DFT results

We ran PET-OMat-S (machine-learned potential) on the (010) surface of Sc2Ga3AlN6 (space group Cmmm) (6.4 Å film) and found that its surface energy is 0.76 J/m2.

When the (001) surface of Ti5VGa6 (space group Immm) (17.5 Å film) is calculated with DFT (r2SCAN), the surface energy is 1.50 J/m2.

We ran DFT (PBEsol) on orthorhombic As2Sc3 (010) (space group Pnma, #62) (7.7-Å-thick slab) and found that its surface energy is 1.57 J/m2.

We ran DFT (r2SCAN) on monoclinic AuNi3Sn3 (010) (space group Cm, #8) (6.0-Å-thick slab) and found that its surface energy is 1.20 J/m2.

When orthorhombic ordered W0.6Mo0.4 (010) (space group Fmmm, #69) (8.9-Å-thick slab) is calculated with DFT (r2SCAN), the surface energy is 3.32 J/m2.

When tetragonal Ge2Ir2Sr (100) (space group I4/mmm, #139) (4.2-Å-thick slab) is calculated with DFT (r2SCAN), the surface energy is 1.45 J/m2.

When monoclinic InSe3Y (100) (space group P21/m, #11) (13.9-Å-thick slab) is calculated with PET-OMat-S (machine-learned potential), the surface energy is 0.13 J/m2.

When hexagonal CGeV2 (11-20) (space group P63/mmc, #194) (4.5-Å-thick slab) is calculated with PET-MAD-S 1.6 (machine-learned potential), the surface energy is 2.50 J/m2.

We ran mBEEF on the (100) surface of Mg4CuZn (space group I422) (16.4 Å film) (remark: doubtful: it includes the strain energy of another functional's geometry) and found that its surface energy is 1.01 J/m2.

We ran DFT (PBEsol) on trigonal Ag3Co4Ir (11-20) (space group P3m1, #156) (5.3-Å-thick slab) and found that its surface energy is 1.88 J/m2.

We ran DFT (LDA) on trigonal Mo2Zn (10-10) (space group P-3m1, #164) (15.3-Å-thick slab) (remark: doubtful: it includes the strain energy of another functional's geometry) and found that its surface energy is 3.42 J/m2.

When orthorhombic AlPd2Sr (100) (space group Pmmn, #59) (8.6-Å-thick slab) is calculated with DFT (r2SCAN), the surface energy is 1.09 J/m2.

We ran DFT (r2SCAN) on tetragonal BaCaPt (100) (space group P4/nmm, #129) (4.7-Å-thick slab) and found that its surface energy is 0.31 J/m2.

We ran hybrid DFT (HSE06) on tetragonal Al4CuNi5 (110) (space group P4/mmm, #123) (8.1-Å-thick slab) (remark: doubtful: it includes the strain energy of another functional's geometry) and found that its surface energy is 1.75 J/m2.

When hexagonal Ni3Rh (10-10) (space group P63/mmc, #194) (8.8-Å-thick slab) is calculated with TM (remark: doubtful: it includes the strain energy of another functional's geometry), the surface energy is 2.65 J/m2.

When the (100) surface of WCo3 (space group I4/mmm) (8.9 Å film) is calculated with MACE-MPA-0 (machine-learned potential), the surface energy is 3.03 J/m2.